{"compound": "tetragonal Au₂Nb₃(110) slab", "space_group": "No. 139", "system": "9.5 Å thick film", "method": "vdW-DF2", "remark": "doubtful: it includes the strain energy of another functional's geometry", "surface energy [J m-2]": 1.23}
{"compound": "monoclinic C₆Si₅Sn", "space_group": "No. 8", "system": "B replacing Si (site 2 of 5), substitution level 1/15", "method": "DFT (r2SCAN)", "substitution energy E_sub [eV]": 2.82}